According to r2SCAN, a P–Li defect pair (P_N–Li_i) in alpha-GaN (most stable configuration of each charge state) (remark: not checked against measurements) has a relaxation volume (charge +1, Fermi level at the valence band top) of 19.3 Å³, a relaxation volume (charge +1, Fermi level at the conduction band bottom) of 25.0 Å³, a slope of the formation energy with tensile biaxial strain in the (001) plane (charge +1, Fermi level at the valence band top) of -382 meV/%, a slope of the formation energy with tensile strain under uniaxial stress along [100] (charge +1, Fermi level at the valence band top, minimum over orientations) of -131 meV/% and a slope of the formation energy with tensile strain under uniaxial stress along [100] (charge +1, Fermi level at the valence band top, maximum over orientations) of -125 meV/%.

According to r2SCAN, F migration by the interstitial mechanism in Ti2AlC [P63/mmc] (at the highest saddle for diffusion in three dimensions, F next to 6 Ti, host C displaced off the lattice sites) (remark: rough, from a coarse k-mesh) has a relaxation volume of 5.4 Å³.

At the r2SCAN level, H at a vacancy of Ru near Ru on Al's site in cubic intermetallic RuAl [Pm-3m, cubic] (remark: it's magnetic in only some functionals) shows a relaxation volume (216-site supercell) of 0.5 Å³, a distance from the defect atom to the nearest Ru atom of 1.64 Å and a Bader charge of the H defect atom of -0.46 e.

According to PBEsol, interstitial Fe in HfSiO4 [I41/amd] (in the lowest form on its migration path) (remark: not checked against measurements) has a relaxation volume (charge 0) of 6.7 Å³.

At the r2SCAN level, Br bound to the Ni vacancy in orthorhombic Ni2Si (nickel silicide) [Pnma, orthorhombic] (preferred of the inequivalent Ni sites, Br with 9 Ni and 1 Si nearest neighbours, one Si taken from its own site to occupy an Ni site) (remark: rough, from a coarse k-mesh) shows a relaxation volume of 12.4 Å³.

According to HSE06, a Si–Si defect pair (Si_B–Si_B) in cubic BAs (most stable configuration of each charge state) (remark: the pair may not be bound; not checked against measurements) has a relaxation volume (charge +1, Fermi level at the valence band top) of 26.8 Å³, a relaxation volume (charge +1, Fermi level at the conduction band bottom) of 25.7 Å³, a slope of the formation energy with tensile biaxial strain in the (001) plane (charge +1, Fermi level at the valence band top, minimum over orientations) of -388 meV/%, a slope of the formation energy with tensile biaxial strain in the (001) plane (charge +1, Fermi level at the valence band top, maximum over orientations) of -337 meV/%, a slope of the formation energy with tensile strain under uniaxial stress along [110] (charge +1, Fermi level at the valence band top, minimum over orientations) of -196 meV/% and a slope of the formation energy with tensile strain under uniaxial stress along [110] (charge +1, Fermi level at the valence band top, maximum over orientations) of -135 meV/%.

According to r2SCAN, interstitial Cl in Nb2N [P-31m] (most stable site, Cl takes a site of N and pushes that atom out, Cl next to 6 Nb and 1 N, host N displaced off the lattice sites) (remark: rough, from a coarse k-mesh) has a relaxation volume of 14.6 Å³.

According to HSE06, a S–vacancy defect pair (S_O–Va_O) in polar orthorhombic HfO2 [Pca21, orthorhombic] (in the most stable geometry along its diffusion pathway) (remark: a rival form or path lies close; not checked against measurements) has a relaxation volume (charge 0) of 6.9 Å³.

At the r2SCAN level, S on O's site next to interstitial O in α-quartz SiO2 [P3221] (in its lowest form at each charge) (remark: not checked against measurements) shows a relaxation volume (charge -2, Fermi level at the valence band top) of 53.6 Å³, a relaxation volume (charge -2, Fermi level at the conduction band bottom) of 23.7 Å³, a slope of the formation energy with tensile biaxial strain in the (001) plane (charge -2, Fermi level at the valence band top) of -239 meV/%, a slope of the formation energy with tensile strain under uniaxial stress along [100] (charge -2, Fermi level at the valence band top, minimum over orientations) of -127 meV/% and a slope of the formation energy with tensile strain under uniaxial stress along [100] (charge -2, Fermi level at the valence band top, maximum over orientations) of -46 meV/%.

According to HSE06, Zn on Ga's site next to Zn on Ga's site in β-Ga2O3 [C2/m] (in its lowest form at each charge) (remark: the pair may not be bound; not checked against measurements) has a relaxation volume (charge -2, Fermi level at the valence band top) of 6.5 Å³, a relaxation volume (charge -2, Fermi level at the conduction band bottom) of -8.4 Å³, a slope of the formation energy with tensile biaxial strain in the (001) plane (charge -2, Fermi level at the valence band top) of -92 meV/% and a slope of the formation energy with tensile strain under uniaxial stress along [100] (charge -2, Fermi level at the valence band top) of -22 meV/%.

At the HSE06 level, a Cl–N defect pair (Cl_C–N_C) in 4H-SiC (most stable configuration of each charge state) (remark: not checked against measurements) shows a relaxation volume (charge +2, Fermi level at the valence band top) of 11.5 Å³, a relaxation volume (charge +2, Fermi level at the conduction band bottom) of 12.2 Å³, a slope of the formation energy with tensile biaxial strain in the (001) plane (charge +2, Fermi level at the valence band top) of -376 meV/%, a slope of the formation energy with tensile strain under uniaxial stress along [100] (charge +2, Fermi level at the valence band top, minimum over orientations) of -287 meV/% and a slope of the formation energy with tensile strain under uniaxial stress along [100] (charge +2, Fermi level at the valence band top, maximum over orientations) of -65 meV/%.

According to DD-r2SCAN, a N–N defect pair (N_O–N_O) in C-type Y2O3 (most stable configuration of each charge state) (remark: not checked against measurements) has a relaxation volume (charge +3, Fermi level at the valence band top) of 12.0 Å³ and a relaxation volume (charge +3, Fermi level at the conduction band bottom) of 26.1 Å³.